- interstitial-type O defect near the boundary of non-crystalline ZrO2 on non-crystalline Al2O3, d = 5.1 Å from interface 2 into a-Al2O3, bonding: 2 O (q = +2), 3 Al (q = -2): HISS (remark: one site in one model; a metastable level in HSE06; the defect moves or rebonds away from this site; its depth differs with its charge; the same calculation in HSE06 missed its lab check) (+1/0) charge transition level above the VBM of amorphous ZrO2 1.48 eV